Formula & Case & Method & Remark & Bader charge on W in the ground state [e] & Bader charge of W with the core hole (hole charge included) [e] & Range of initial-state W 4f7/2 core-level shifts among like atoms (max − min) [eV] \\
\hline
clean W(110) surface & surface W atom (bonded to 10 W, and to O and C of the adsorbate; 0.1 Å above the adsorbate-free surface's top heavy atom; one of 5 alike) beside the adsorbed product of the step W(CO)5* → W(CO)4* + CO* (earlier: W(CO)6 dissociates at its bond to CO), 0.88 nm⁻² coverage & r²SCAN on r²SCAN+rVV10 geometries & the product may have lower forms & 0.40 & -0.17 & 0.28 \\